Task: estimate the PBEsol on HSE06 geometries result for the point defect Si_Y in C-type Y2O3 (charge +2, spin 1/2, on the Y site with 6 O at a mean 2.28 Å, about C1 symmetry, nucleus: O with 1 Si at 1.68 Å and 3 Y at 2.53 to 2.79 Å, 2.92 Å from the atom with the most spin).
Answer: ¹⁷O isotropic hyperfine coupling constant -1.54 MHz, axial component of the ¹⁷O hyperfine tensor, (A∥ − A_iso)/2 -7.79 MHz, ¹⁷O quadrupole coupling constant -3.59 MHz and Voronoi spin population of the atom 0.048 electrons

Q: What does DFT-PBEsol give for the band of the Si-B stretch of BH3 bonded to Si (one mode per cell) at the reacting site after the step B2H6(g) → BH3* + BH3(g) (at an adatom and the nearest rest atom (bare Si and bare Si)) on clean Si(111)-2×2 with adatoms (1.5 nm² cell) (remark: the product may have lower forms)?
A: The harmonic vibrational frequency is 557 1/cm.

Q: What does DD-PBE0 on HSE06 geometries give for Fe_Ga-N_i in wurtzite GaN (P6_3mc) (charge 0, spin 2, about Cs symmetry, nucleus: N with 1 N at 1.31 Å, 1 Fe at 1.77 Å and 1 Ga at 1.86 Å, part of the defect, 1.77 Å from the atom with the most spin)?
A: The isotropic part of the nitrogen-14 hyperfine tensor is 2.88 MHz, the dipolar hyperfine coupling T of ¹⁴N (A∥ = A_iso + 2T) is 5.00 MHz, the ¹⁴N nuclear quadrupole coupling constant is -3.54 MHz and the Voronoi spin population of the atom is 0.208 electrons.

Q: What does HSE06-D3(BJ)//r²SCAN+rVV10 give for the etch step (*O)SiF3 + ClF3(g) → *OClF2 + SiF4(g) (ClF3 breaking the last Si-O back bond; once the site has reacted with 1 HF) on amorphous SiO2 with a surface F coverage of 4.1 nm⁻² (at the Si that starts bonded to F at 1.56, F at 1.57, F at 1.57 and O at 1.61 Å, whose 1.61 Å bond breaks, 1.45 nm² cell) (remark: one edge is a state of the slab's back; one patch of a glass that a learned potential made; one site of one small amorphous model; the surface is metastable, as it has a lower form)?
A: The computed E_g (thin slab with surface states, after the step, any gaseous product desorbed) is 4.52 eV and the highest occupied energy level of the slab relative to vacuum after the reaction step and removal of any gaseous product is -9.49 eV.

Task: estimate the ωB97M-V/SMD//B3LYP-D4 with 12 explicit outer waters plus a DLPNO-CCSD(T) correction found without them result for the loss of one H⁺ and 2 H2O from [Hg(C2H7NO)(H2O)3]²⁺ to give [Hg(C2H7NO)(OH)]⁺ in aqueous solution (ligand, in any protonation state: ethanolamine) (remark: the same calculation in ωB97M-V/SMD missed its lab check; the method's mean absolute error on like measurements is 1.9 log units).
Answer: acid dissociation exponent at 25 °C -0.7

Q: What does HSE06-D3(BJ)//r²SCAN+rVV10 give for the reaction Zr(NMe2)4 → Zr(NMe2)3* + NMe2* (dissociative adsorption) on bare monoclinic ZrO2(-111) (1.33 nm² cell) (remark: other bonds change too; the saddle covers only a later part of the step)?
A: The computed thin-slab band gap including surface states at the transition state is 3.46 eV.

Task: estimate the harmonic transition-state theory on rev-vdW-DF2 result for the dissociation of adsorbed SiH3CH3 into adsorbed CH3 and SiH3 on Si-terminated NbSi2(10-12) with 16.3 preadsorbed F atoms per nm² (1.53 nm² cell) (remark: this method missed its lab check on clean surfaces' barriers; the surface itself rearranges; the layer rearranges into a higher form than its reference, and a lower one may exist; the layer has a lower arrangement that the search missed; may include a further rebuilding of the surface; a lower path, on which other bonds change too, may exist).
Answer: log10(k_rev/s⁻¹) at 300 °C, per site at unit coverages -21.5

Task: estimate the HSE06 ΔSCF result for a Si atom (bonded to 2 O at 1.59 Å, 1 N at 1.82 Å and 1 Si at 2.37 Å; 1.3 Å from the defect's centre; 1.1 Å into the amorphous SiO2 from the interface at the N face (000-1) of GaN) at an O vacancy (charge 0; 1.3 Å into the amorphous SiO2 from the interface at the N face (000-1) of GaN) in a stack of SiO2/GaN (polar faces) (remark: atoms' shifts narrowly missed their lab check; one small model of the interface; the frozen core made Si's shifts 12% too large in test molecules).
Answer: change in the same atom's Si 2p binding energy on introducing the defect -0.56 eV

Task: estimate the PBEsol on r²SCAN geometries result for the point defect Mg_i in TaN (P-6m2) (remark: not checked against measurements).
Answer: Mg defect formation energy (reference: elemental bulk Mg) 10.06 eV

Task: estimate the ωB97M-V//ωB97X-D3(BJ) result for gaseous Cr(CO)5(PH3) (name: pentacarbonyl(phosphine)chromium).
Answer: C 2p character of the added electron's orbital in the dissociated anion 38 %, Cr 3d character of the added electron's orbital in the dissociated anion 28 %, O 2p character of the added electron's orbital in the dissociated anion 18 %, P 3p character of the added electron's orbital in the dissociated anion 6 %, portion of the attached electron's MO in the fragmented anion not spanned by the occupied free-atom shells 6 % and rms radius of the added electron's orbital after fragmentation of the anion 2.2 Å

Q: What does HSE06//r²SCAN+rVV10 give for the removal of one surface atom as GeBr2(g) on Ge(100) 2×1 with both atoms of every dimer bearing one H, and Br in place of 1.6 H per nm² (1.28 nm² cell) (remark: not checked against measurements; an upper bound)?
A: The lowest removal energy found among the sites, with any ligands supplied by the surface is 4.40 eV.

Q: What does G0W0@ωB97X-D3(BJ)//ωB97X-D3(BJ) give for gaseous Co(CO)(NO)(py) (name: carbonyl(nitrosyl)(pyridine)cobalt) (remark: not checked against measurements; spin-contaminated)?
A: The negative of the energy of occupied level 25 relative to vacuum, counted from the highest, degenerate levels grouped is 15.3 eV, the negative of the energy of occupied level 26 relative to vacuum, counted from the highest, degenerate levels grouped is 15.6 eV, the negative of the energy of occupied level 27 relative to vacuum, counted from the highest, degenerate levels grouped is 15.9 eV, the negative of the energy of occupied level 28 relative to vacuum, counted from the highest, degenerate levels grouped is 16.0 eV, the negative of the energy of occupied level 29 relative to vacuum, counted from the highest, degenerate levels grouped is 17.1 eV and the negative of the energy of occupied level 30 relative to vacuum, counted from the highest, degenerate levels grouped is 17.3 eV.

Q: What does DFT-r2SCAN give for C on Si's site next to Ga on Si's site in 4H-SiC (P63mc) (4H polytype, charge -1, Cs symmetry, local vibrational mode: the 4th highest of 4, mainly a stretch of C-C, in a phonon gap)?
A: The kinetic-energy fraction of the mode carried by the higher-contributing of 2 C atoms 1.69 Å from the defect's C is 0.42, the fractional contribution to the mode kinetic energy from the lesser contributor of 2 carbon atoms 1.69 Å from the defect's carbon is 0.18 and the kinetic energy distribution (KED) fraction for the C atom in the defect is 0.12.

Q: What does detailed balance with unit sticking on optB88-vdW//rev-vdW-DF2 give for CH2CHCCH adsorbed on Si/Ti-terminated Ti5Si3(0001) (remark: the same calculation in rev-vdW-DF2 missed its lab check on binding energies; the program warned about an electronic state)?
A: The log10(k_des/s⁻¹) at 200 °C is -28.7, the log10(k_des/s⁻¹) at 300 °C is -20.4 and the log10(k_des/s⁻¹) at 400 °C is -14.6.

Task: estimate the r²SCAN on HSE06 geometries result for Ga_Al-La_Al in alpha-Al2O3 (charge +2, spin 1, about C1 symmetry, nucleus: O with 4 Al at 1.87 to 2.24 Å and 1 O at 2.11 Å, 7.3 Å from the atom with the most spin).
Answer: ¹⁷O quadrupole coupling constant -7.82 MHz and Voronoi spin population of the atom 0.491 electrons

Task: estimate the DFT-r2SCAN result for an O atom (bonded to 1 In and 2 Ga; 3.93 Å from the defect) at interstitial H (charge +1; as a hydroxyl; nearest metals Zn at 2.2 Å, Zn at 2.4 Å, Ga at 2.4 Å, In at 2.7 Å and Zn at 2.8 Å) in In-Ga-Zn oxide (amorphous, 1:3:6 metal atomic ratio) (remark: such values missed their lab check; a learned potential made the glass).
Answer: nuclear quadrupole coupling constant C_Q of ¹⁷O 5.20 MHz and asymmetry parameter η of the electric field gradient tensor 0.33